First-principles data

| crystal | system | functional | remark | result |
|---|---|---|---|---|
| interstitial O near the interface of amorphous Al2O3 on amorphous InGaZn4O7 | 7.0 Å into the amorphous InGaZn4O7 from interface 2, bonded to 1 In + 3 Zn at charge +2, bonded to 1 Ga + 2 In + 1 Zn at charge -2 | HISS | one site in one model; the defect moves or rebonds away from this site; the same calculation in HSE06 missed its lab check | trap energy ET − EV for the +2/+1 transition, with respect to the a-InGaZn₄O₇ valence band 1.25 eV; trap energy ET − EV for the +1/0 transition, with respect to the a-InGaZn₄O₇ valence band 1.35 eV |
| an O vacancy with added NH near the interface of amorphous HfO2 on amorphous InGaZn4O7 | 0.6 Å into the amorphous InGaZn4O7 from interface 1 | HSE06 | one site in one model; a metastable level; the glass itself may hold the carrier; the passivant doesn't stay bonded at the defect; this method missed its lab check | trap energy ET − EV for the +3/+2 transition, with respect to the a-InGaZn₄O₇ valence band 1.99 eV |